Simulation summary

At the r²SCAN+rVV10 level, a surface Si atom (bonded to O and 2 N, and to O of the adsorbate; 1.5 Å below the adsorbate-free surface's top heavy atom) beside reacted O2 (split into O (on N) and O (on Si)) on amorphous Si₂N₂O terminated with 1.7 NH₂, 3.4 OH and 3.4 NH per nm² (coverage 0.85 per nm²) (remark: one small patch, and a learned potential made the glass; the surface is metastable, as it has a lower form; other products may be lower) shows an interatomic distance between bonded Si and O atoms of 1.63 Å, a min. Si-N bond distance of 1.69 Å, a longest Si–N bond length of 1.76 Å and a length of the Si-O bond to the adsorbed species of 1.64 Å.